Task: estimate the DFT-r2SCAN result for lithium rhodium hydride (Li$_{4}$RhH$_{4}$) [#87].
Answer: phonon-limited resistivity at 300 K along the most conductive direction (r2SCAN) 9.95 micro-ohm cm

Task: estimate the DFT-r2SCAN result for lanthanum cobalt germanide (LaCoGe$_{3}$) [#107].
Answer: phonon-limited resistivity at 300 K along the most conductive direction (r2SCAN) 23.75 micro-ohm cm, resistivity ratio of the least conductive to the most conductive direction at the r2SCAN level 1.17, electron-phonon resistivity at 77 K in the Ziman approximation 3.99 micro-ohm cm, phonon-limited temperature coefficient of resistivity α (r2SCAN, 300 K) 0.364 % per K, Drude relaxation time at 300 K (r2SCAN) 15.2 fs and plasma energy ħω_p (r2SCAN) 3.49 eV

Q: What does DFT-r2SCAN give for CaRuH3 [Pm-3m]?
A: The phonon-limited resistivity at 300 K along the most conductive direction (r2SCAN) is 2.14 micro-ohm cm, the resistivity ratio of the least conductive to the most conductive direction at the r2SCAN level is 1, the electron-phonon resistivity at 77 K in the Ziman approximation is 0.25 micro-ohm cm, the phonon-limited temperature coefficient of resistivity α (r2SCAN, 300 K) is 0.51 % per K, the Drude relaxation time at 300 K (r2SCAN) is 85.8 fs and the plasma energy ħω_p (r2SCAN) is 5.16 eV.

Task: estimate the DFT-r2SCAN result for ThCd$_{3}$ intermetallic [#194].
Answer: phonon-limited resistivity at 300 K along the most conductive direction (r2SCAN) 39.78 micro-ohm cm

Task: estimate the DFT-r2SCAN result for lanthanum rhodium carbide (LaRh$_{3}$C) [#221].
Answer: phonon-limited resistivity at 300 K along the most conductive direction (r2SCAN) 31.09 micro-ohm cm, resistivity ratio of the least conductive to the most conductive direction at the r2SCAN level 1, phonon-limited resistivity at 77 K from the Ziman formula (r2SCAN) 5.46 micro-ohm cm, phonon-limited temperature coefficient of resistivity α (r2SCAN, 300 K) 0.37 % per K, Drude relaxation time at 300 K (r2SCAN) 17.5 fs and plasma energy ħω_p (r2SCAN) 3.00 eV

Q: What does DFT-r2SCAN give for MgIr$_{2}$Ga intermetallic [#225]?
A: The phonon-limited resistivity at 300 K along the most conductive direction (r2SCAN) is 2.78 micro-ohm cm, the resistivity ratio of the least conductive to the most conductive direction at the r2SCAN level is 1, the phonon-limited resistivity at 77 K from the Ziman formula (r2SCAN) is 0.49 micro-ohm cm, the phonon-limited temperature coefficient of resistivity α (r2SCAN, 300 K) is 0.36 % per K, the Drude relaxation time at 300 K (r2SCAN) is 35.4 fs and the plasma energy ħω_p (r2SCAN) is 7.05 eV.

Task: estimate the DFT-r2SCAN result for LiMgInSn [P4mm].
Answer: phonon-limited resistivity at 300 K along the most conductive direction (r2SCAN) 6.63 micro-ohm cm, resistivity ratio of the least conductive to the most conductive direction at the r2SCAN level 1.85, phonon-limited resistivity at 77 K from the Ziman formula (r2SCAN) 1.51 micro-ohm cm, phonon-limited temperature coefficient of resistivity α (r2SCAN, 300 K) 0.351 % per K, Drude relaxation time at 300 K (r2SCAN) 9.0 fs and plasma energy ħω_p (r2SCAN) 8.34 eV

Q: What does DFT-r2SCAN give for lanthanum iridium germanide (LaIrGe$_{3}$) [#107]?
A: The phonon-limited resistivity at 300 K along the most conductive direction (r2SCAN) is 20.88 micro-ohm cm, the resistivity ratio of the least conductive to the most conductive direction at the r2SCAN level is 1.4, the phonon-limited resistivity at 77 K from the Ziman formula (r2SCAN) is 4.29 micro-ohm cm, the phonon-limited temperature coefficient of resistivity α (r2SCAN, 300 K) is 0.36 % per K, the electron momentum relaxation time at 300 K (Drude model) is 13.1 fs and the plasma energy ħω_p (r2SCAN) is 3.80 eV.

Q: What does DFT-r2SCAN give for thorium monosilicide (ThSi) [#225]?
A: The phonon-limited resistivity at 300 K along the most conductive direction (r2SCAN) is 31.18 micro-ohm cm, the resistivity ratio of the least conductive to the most conductive direction at the r2SCAN level is 1, the phonon-limited resistivity at 77 K from the Ziman formula (r2SCAN) is 3.86 micro-ohm cm, the phonon-limited temperature coefficient of resistivity α (r2SCAN, 300 K) is 0.38 % per K, the Drude relaxation time at 300 K (r2SCAN) is 53.8 fs and the plasma energy ħω_p (r2SCAN) is 1.71 eV.

Task: estimate the DFT-r2SCAN result for palladium indium germanide (Pd$_{5}$InGe) [#123].
Answer: phonon-limited resistivity at 300 K along the most conductive direction (r2SCAN) 6.81 micro-ohm cm, resistivity ratio of the least conductive to the most conductive direction at the r2SCAN level 1.12, phonon-limited resistivity at 77 K from the Ziman formula (r2SCAN) 1.37 micro-ohm cm, phonon-limited temperature coefficient of resistivity α (r2SCAN, 300 K) 0.35 % per K, electron momentum relaxation time at 300 K (Drude model) 23.7 fs and plasma energy ħω_p (r2SCAN) 5.30 eV

Task: estimate the DFT-r2SCAN result for thorium cobalt boride (ThCo$_{2}$B$_{2}$) [#139].
Answer: phonon-limited resistivity at 300 K along the most conductive direction (r2SCAN) 7.26 micro-ohm cm, resistivity ratio of the least conductive to the most conductive direction at the r2SCAN level 3.01, phonon-limited resistivity at 77 K from the Ziman formula (r2SCAN) 1.88 micro-ohm cm, phonon-limited temperature coefficient of resistivity α (r2SCAN, 300 K) 0.399 % per K, Drude relaxation time at 300 K (r2SCAN) 20.0 fs and plasma energy ħω_p (r2SCAN) 4.32 eV

Task: estimate the DFT-r2SCAN result for NaHo3Ni4B16 [I-4m2].
Answer: phonon-limited resistivity at 300 K along the most conductive direction (r2SCAN) 27.70 micro-ohm cm, resistivity ratio of the least conductive to the most conductive direction at the r2SCAN level 9.93, phonon-limited resistivity at 77 K from the Ziman formula (r2SCAN) 2.85 micro-ohm cm, phonon-limited temperature coefficient of resistivity α (r2SCAN, 300 K) 0.498 % per K, Drude relaxation time at 300 K (r2SCAN) 38.2 fs and plasma energy ħω_p (r2SCAN) 1.80 eV

Task: estimate the DFT-r2SCAN result for Lu$_{2}$Ru intermetallic [#139].
Answer: phonon-limited resistivity at 300 K along the most conductive direction (r2SCAN) 7.63 micro-ohm cm, resistivity ratio of the least conductive to the most conductive direction at the r2SCAN level 3.4, phonon-limited resistivity at 77 K from the Ziman formula (r2SCAN) 2.90 micro-ohm cm, phonon-limited temperature coefficient of resistivity α (r2SCAN, 300 K) 0.346 % per K, Drude relaxation time at 300 K (r2SCAN) 26.7 fs and plasma energy ħω_p (r2SCAN) 3.57 eV

Q: What does DFT-r2SCAN give for Zr2GeAsTe2 [P-4m2]?
A: The phonon-limited resistivity at 300 K along the most conductive direction (r2SCAN) is 13.46 micro-ohm cm.

Task: estimate the DFT-r2SCAN result for SrAu2Si2 [I4/mmm].
Answer: phonon-limited resistivity at 300 K along the most conductive direction (r2SCAN) 12.55 micro-ohm cm, resistivity ratio of the least conductive to the most conductive direction at the r2SCAN level 1.57, phonon-limited resistivity at 77 K from the Ziman formula (r2SCAN) 2.99 micro-ohm cm, phonon-limited temperature coefficient of resistivity α (r2SCAN, 300 K) 0.362 % per K, Drude relaxation time at 300 K (r2SCAN) 9.1 fs and plasma energy ħω_p (r2SCAN) 5.70 eV

Task: estimate the DFT-r2SCAN result for LiCa2PtN2 [Pmmm].
Answer: phonon-limited resistivity at 300 K along the most conductive direction (r2SCAN) 1.35 micro-ohm cm, resistivity ratio of the least conductive to the most conductive direction at the r2SCAN level 250.65, phonon-limited resistivity at 77 K from the Ziman formula (r2SCAN) 0.45 micro-ohm cm, phonon-limited temperature coefficient of resistivity α (r2SCAN, 300 K) 0.447 % per K, Drude relaxation time at 300 K (r2SCAN) 73.5 fs and plasma energy ħω_p (r2SCAN) 4.12 eV

Q: What does DFT-r2SCAN give for LuScIr$_{2}$ intermetallic [#225]?
A: The phonon-limited resistivity at 300 K along the most conductive direction (r2SCAN) is 3.54 micro-ohm cm, the resistivity ratio of the least conductive to the most conductive direction at the r2SCAN level is 1, the electron-phonon resistivity at 77 K in the Ziman approximation is 0.63 micro-ohm cm, the phonon-limited temperature coefficient of resistivity α (r2SCAN, 300 K) is 0.36 % per K, the Drude relaxation time at 300 K (r2SCAN) is 92.1 fs and the plasma energy ħω_p (r2SCAN) is 3.87 eV.

Q: What does DFT-r2SCAN give for LiPdCu$_{4}$ intermetallic [#123]?
A: The phonon-limited resistivity at 300 K along the most conductive direction (r2SCAN) is 3.92 micro-ohm cm.

Q: What does DFT-r2SCAN give for scandium tin boride (Sc$_{3}$SnB) [#221]?
A: The phonon-limited resistivity at 300 K along the most conductive direction (r2SCAN) is 55.75 micro-ohm cm, the resistivity ratio of the least conductive to the most conductive direction at the r2SCAN level is 1, the phonon-limited resistivity at 77 K from the Ziman formula (r2SCAN) is 6.12 micro-ohm cm, the phonon-limited temperature coefficient of resistivity α (r2SCAN, 300 K) is 0.42 % per K, the Drude relaxation time at 300 K (r2SCAN) is 38.0 fs and the plasma energy ħω_p (r2SCAN) is 1.52 eV.

Q: What does DFT-r2SCAN give for ytterbium nickel zinc silicide (YbNiZnSi$_{2}$) [#119]?
A: The phonon-limited resistivity at 300 K along the most conductive direction (r2SCAN) is 9.62 micro-ohm cm, the resistivity ratio of the least conductive to the most conductive direction at the r2SCAN level is 1.17, the phonon-limited resistivity at 77 K from the Ziman formula (r2SCAN) is 1.51 micro-ohm cm, the phonon-limited temperature coefficient of resistivity α (r2SCAN, 300 K) is 0.38 % per K, the Drude relaxation time at 300 K (r2SCAN) is 26.7 fs and the plasma energy ħω_p (r2SCAN) is 4.15 eV.

Q: What does DFT-r2SCAN give for ZrGa2 [Cmmm]?
A: The phonon-limited resistivity at 300 K along the most conductive direction (r2SCAN) is 16.70 micro-ohm cm, the resistivity ratio of the least conductive to the most conductive direction at the r2SCAN level is 1.77, the phonon-limited resistivity at 77 K from the Ziman formula (r2SCAN) is 3.17 micro-ohm cm, the phonon-limited temperature coefficient of resistivity α (r2SCAN, 300 K) is 0.362 % per K, the Drude relaxation time at 300 K (r2SCAN) is 13.6 fs and the plasma energy ħω_p (r2SCAN) is 4.20 eV.

Task: estimate the DFT-r2SCAN result for Ti2SbS [P63/mmc].
Answer: phonon-limited resistivity at 300 K along the most conductive direction (r2SCAN) 32.19 micro-ohm cm, resistivity ratio of the least conductive to the most conductive direction at the r2SCAN level 1.02, phonon-limited resistivity at 77 K from the Ziman formula (r2SCAN) 3.81 micro-ohm cm, phonon-limited temperature coefficient of resistivity α (r2SCAN, 300 K) 0.38 % per K, electron momentum relaxation time at 300 K (Drude model) 11.1 fs and plasma energy ħω_p (r2SCAN) 3.68 eV

Task: estimate the DFT-r2SCAN result for LaAu$_{5}$In intermetallic [#119].
Answer: phonon-limited resistivity at 300 K along the most conductive direction (r2SCAN) 27.53 micro-ohm cm

Task: estimate the DFT-r2SCAN result for niobium gallium germanide (NbGaGe) [#63].
Answer: phonon-limited resistivity at 300 K along the most conductive direction (r2SCAN) 14.64 micro-ohm cm, resistivity ratio of the least conductive to the most conductive direction at the r2SCAN level 2.23, phonon-limited resistivity at 77 K from the Ziman formula (r2SCAN) 2.89 micro-ohm cm, phonon-limited temperature coefficient of resistivity α (r2SCAN, 300 K) 0.376 % per K, Drude relaxation time at 300 K (r2SCAN) 22.9 fs and plasma energy ħω_p (r2SCAN) 3.06 eV